Calculated properties

DFT (r2SCAN) predicts that La substituting for Ba (site 1 of 2) in 4H-BaCrO3 (P63/mmc) (1 in 8) (remark: not the ground state) has a unit-cell edge length a of 5.627 angstrom, a c-axis length of 9.259 angstrom, an average distance from the dopant site to its 12 nearest neighbors of 2.881 angstrom and a change in cell volume per atom of -0.729 %. DFT (PBEsol) predicts that a bismuth dopant on a manganese site (BiMn) in Yb2MnSe4 (I4_1/amd, No. 141) (substituted fraction x = 1/4) has a unit-cell edge length a of 8.088 angstrom, a c-axis length of 11.34 angstrom, an average distance from the dopant site to its 4 nearest neighbors of 2.733 angstrom and a change in cell volume per atom of 3.960 %.